Simulation summary

Hf2ZrS2Se4, sheet, +0.75% uniaxial strain in its plane, at right angles to a shortest lattice vector; DFT (r2SCAN) (remark: doubtful); ionization potential: 6.11 eV
Ca2GaGe (Amm2); rev-vdW-DF2; ΔHf: -0.63 eV/atom
tetragonal LiBeBi (P4/nmm); PET-OMat-S (machine-learned potential); softest optical mode frequency at q = 0 (negative if unstable): 22.61 1/cm
hexagonal PdNiGe (P6_3/mmc); SevenNet-l3i5 (machine-learned potential); volume per atom: 13.6 Å³ per atom
hexagonal InAlO3 (P6_3/mmc); DFT (PBEsol); softest optical mode frequency at q = 0 (negative if unstable): 91.03 1/cm; ε∞ (isotropic average): 3.954; long-wavelength index of refraction (isotropic average): 1.988; refractive index difference ne − no: -0.051
Fe2PdPt (P3m1); EAM (force field); volume per atom: 13.1 Å³ per atom
IrAgRuAl9 (P4mm); MACE-MPA-0 (machine-learned potential); volume per atom: 14.9 Å³ per atom
rhombohedral TaSiC2 (R3m); LDA (VWN); DOS within ~0.2 eV of EF: 0.391 states/eV per atom; mean magnitude of the group velocity on the Fermi surface: 3.721 10⁵ m/s
KCuH2O2 (C2); PW91; volume per atom: 14.9 Å³ per atom
hexagonal MoCr6Co (P-6m2); vdW-DF-cx; DOS within ~0.2 eV of EF: 1.676 states/eV per atom
monoclinic Ag2CeYSe4 (C2/m), lattice parameters set to Na2CeYSe4 values; DFT (PBEsol); average nearest-neighbour interatomic distance: 2.695 Å; average Ag-site bond length (6 nearest neighbors): 3.070 Å
rhombohedral ordered Hf0.2Zr0.8N (R-3m), under biaxial strain of +2% in the (0001) plane; DFT (PBE); (0001) out-of-plane strain: -1.652 %
InS (P63/mmc), started as P63/mmc; LDA (VWN); theoretical energy gap: 0.52 eV; vs lab value: InS (orthorhombic, Pnnm): band gap 1.9 eV
monoclinic LaCu2InO4 (C2/m); SevenNet-0 (machine-learned potential); volume per atom: 16.3 Å³ per atom
orthorhombic ordered Hf0.5Zr0.5O2 (Pmmn), under biaxial strain of +2% in the (001) plane; DFT (PBEsol) (remark: without LO-TO splitting); highest Γ-point phonon frequency: 641 1/cm
rhombohedral BaPbOS (R3m), uniaxial strain ∥ [0001]: +2%; DFT-LDA; theoretical minimum vertical band gap: 1.858 eV